First-principles data

Li3Si9B36C (space group R3m) was studied in DFT (r2SCAN), where its computed electronic band gap equals 0.00 eV. Within r²SCAN shifted to the HSE06 gap, Li2CdZnF6 (space group R3) is found to have a threshold energy for direct absorption of 1 per micrometer of 7.11 eV, a computed absorption edge offset above Eg of 0.77 eV, a threshold energy for direct absorption of 10 per micrometer of 7.67 eV, an α at 589 nm (direct transitions only) of 0.00 per μm and an ideal solar conversion efficiency of a 0.5 micron thick PV cell without phonon-assisted absorption of 0.0 %. YAu4Zn2 (space group I4/mmm) was studied in DFT (r2SCAN), where its n(Y 4d) per atom summed over filled states equals 2.3, its EF-referenced center of mass of the occupied Y 4d partial DOS equals -3.13 eV, its n(Au 5d) per atom summed over filled states equals 9.7, its EF-referenced center of mass of the occupied Au 5d partial DOS equals -4.96 eV, its n(Zn 3d) per atom summed over filled states equals 10 and its EF-referenced center of mass of the occupied Zn 3d partial DOS equals -7.68 eV. Within r²SCAN+rVV10 shifted to the HSE06 gap, RbLiCuBr4 (space group P-1) is found to have a computed absorption edge offset above Eg of 0.04 eV, a threshold energy for direct absorption of 10 per micrometer of 2.21 eV, an α at 589 nm (direct transitions only) of 0.00 per μm and an ideal solar conversion efficiency of a 0.5 micron thick PV cell without phonon-assisted absorption of 19.9 %. Within r²SCAN+rVV10, BaEuCu2Sb2 (space group P-3m1) is found to have a PDOS(EF) of barium 5d orbitals per eV per atom of Ba of 0.27, a PDOS(EF) of europium 5d orbitals per eV per atom of Eu of 0.22, a PDOS(EF) of europium 4f orbitals per eV per atom of Eu of 0.31, a PDOS(EF) of copper 3d orbitals per eV per atom of Cu of 0.021, a PDOS(EF) of antimony 5s orbitals per eV per atom of Sb of 0.002 and a PDOS(EF) of antimony 5p orbitals per eV per atom of Sb of 0.061. Ca3MgRh (space group C2/m) was studied in DFT (r2SCAN), where its n(Rh 4d) per atom summed over filled states equals 9.1 and its EF-referenced center of mass of the occupied Rh 4d partial DOS equals -1.90 eV. Within DFT (r2SCAN), CeCo2GeN (space group Cmcm) is found to have a Drude plasma frequency of 2.01 eV, a vF,rms of 1.89 ×10⁵ m/s, a product of resistivity and mean free path of 24.6 ×10⁻¹⁶ Ω m², an ωp,min of 1.46 eV, a Drude plasma energy (maximum over directions) of 2.76 eV and a ρλ along the most favorable axis of 14.7 ×10⁻¹⁶ Ω m². Within DFT (r2SCAN), V2WO8 (space group Cm) is found to have a first-neighbor distance r(V–O) of 1.58 angstrom and a first-neighbor distance r(W–O) of 1.73 angstrom. Within r²SCAN+U, FeIn(AsO4)2 (space group I-4m2) is found to have a n(As 4s) per atom summed over filled states of 0.5, a barycentre of the filled part of the As 4s band referenced to the valence band edge Ev of -8.34 eV, a n(As 4p) per atom summed over filled states of 1.2, a barycentre of the filled part of the As 4p band referenced to the valence band edge Ev of -4.42 eV, a n(O 2p) per atom summed over filled states of 5.0 and a barycentre of the filled part of the O 2p band referenced to the valence band edge Ev of -2.21 eV. Within DFT (r2SCAN), Mg8Sn2Si (space group C2/m) is found to have a density of electronic states at εF of 0.29 per eV per atom. Within DFT (r2SCAN), Au4InBi (space group Cmcm) is found to have an optical dielectric constant (real part, 633 nm) of -17 and an ε2 at 633 nm of 23. CaBi4Si3O13 (space group P63) was studied in DFT (r2SCAN), where its me* in the ab plane equals 3.0 mₑ and its conduction-band effective mass along c equals 1.8 mₑ. Within DFT (r2SCAN), CaGaSi (space group P63/mmc) is found to have a product of resistivity and electron mean free path along the least favourable axis of 46.7 ×10⁻¹⁶ Ω m². K4MgNp3O12 (space group Im-3m) was studied in DFT (r2SCAN), where its conduction-band effective mass equals 2.50 mₑ. Within DFT (r2SCAN), Ca6AgIn (space group I4/mmm) is found to have an absorption cross section per unit volume of a small sphere in water from 400 to 700 nm of 58 μm²/μm³ and an absorption cross section per unit volume of a small sphere in water from 700 to 1350 nm of 4.6 μm²/μm³. AcHSe (space group P63/mmc) was studied in DFT (r2SCAN), where its Vzz at the Se nucleus equals 2.17 ×10²¹ V/m² and its (Vxx − Vyy)/Vzz at the Se site equals 0.00.